Simulation summary

According to r2SCAN meta-GGA, cleavage along the (001) plane of HfSi2 in Cmcm, #63 (C49 structure, axes c < a < b, cut between atomic planes 1.82 Å apart, with Hf and Si outermost on both sides) has a number of broken bonds per unit area of 33.7 per nm² and a longitudinal modulus along the plane normal of 304 GPa.
At the r2SCAN meta-GGA level, cleavage along the (110) plane of Al in Fm-3m, #225 (cleaved between atomic layers spaced 1.41 Å apart) shows a number of broken bonds per unit area of 53.3 per nm² and a longitudinal modulus along the plane normal of 154 GPa.
According to r2SCAN meta-GGA, cleavage along the (211) plane of MgO in Fm-3m, #225 (cleaved between atomic layers 0.86 Å apart, each surface terminated by both Mg and O) has a number of broken bonds per unit area of 37.1 per nm² and a longitudinal modulus along the plane normal of 367 GPa.
According to r2SCAN meta-GGA, cleavage along the (111) plane of CeO2 in Fm-3m, #225 (cubic fluorite phase, cleavage between two adjacent O planes spaced 1.57 Å apart) has a number of broken bonds per unit area of 39.0 per nm² and a longitudinal modulus along the plane normal of 264 GPa.
According to r2SCAN meta-GGA, cleavage along the (110) plane of TiC in Fm-3m, #225 (cleaved between atomic layers 1.53 Å apart, each surface terminated by both Ti and C) has a number of broken bonds per unit area of 30.2 per nm² and a longitudinal modulus along the plane normal of 519 GPa.
According to r2SCAN meta-GGA, cleavage along the (112) plane of WSi2 in I4/mmm, #139 (C11b-type, Si/Si cleavage, interplanar distance 0.67 Å at the cut) has a number of broken bonds per unit area of 48.8 per nm² and a longitudinal modulus along the plane normal of 524 GPa.
At the r2SCAN meta-GGA level, cleavage on the (-201) plane of Ga2O3 in C2/m (β-gallia-type structure, axes b < c < a, β = 104°, a corrugated cut whose sides interlock by 0.03 Å, with Ga outermost on both sides) (remark: this cut was chosen for its relaxed work, and a flat one may break fewer bonds) shows a number of broken bonds per unit area of 26.7 per nm².
At the r2SCAN meta-GGA level, cleavage along the (0001) plane of Be in P6_3/mmc, #194 (cleaved between atomic layers spaced 1.78 Å apart) shows a number of broken bonds per unit area of 67.6 per nm² and a longitudinal modulus along the plane normal of 400 GPa.
At the r2SCAN meta-GGA level, cleavage along the (100) plane of TaAl3 in I4/mmm, #139 (D022 structure, cut between atomic planes 1.92 Å apart, with Ta and Al outermost on both sides) shows a number of broken bonds per unit area of 49.1 per nm² and a longitudinal modulus along the plane normal of 271 GPa.
At the r2SCAN meta-GGA level, cleavage along the (110) plane of MoSi2 in I4/mmm, #139 (C11b crystal, both fracture surfaces (Mo+Si)-terminated, layer spacing 2.26 Å at the cleavage plane) shows a number of broken bonds per unit area of 33.9 per nm² and a longitudinal modulus along the plane normal of 471 GPa.